Simulation summary

When a complex of C incorporated on the O sublattice and Ca incorporated on the Hf sublattice (C_O–Ca_Hf) in monoclinic hafnium oxide (charge 0, spin 1, on the O site with 3 Hf at a mean 2.08 Å, about C1 symmetry, nucleus: Hf with 6 O at 2.10 to 2.17 Å and 1 C at 2.34 Å, 2.34 Å from the atom with the most spin) is calculated with PBEsol on HSE06 geometries (remark: the isotropic part lacks core polarization), the isotropic hyperfine coupling constant of ¹⁷⁷Hf is 51.6 MHz and the ¹⁷⁷Hf dipolar HFC A_dip (A∥ = A_iso + 2A_dip) is 5.21 MHz.